Simulation summary

* FeB, (001) film, about 7 Å thick: DFT-PBEsol lattice parameter a 2.839 angstrom, b-axis length 7.397 angstrom, average nearest-neighbor distance 1.932 angstrom, thickness between the outermost atoms 5.833 angstrom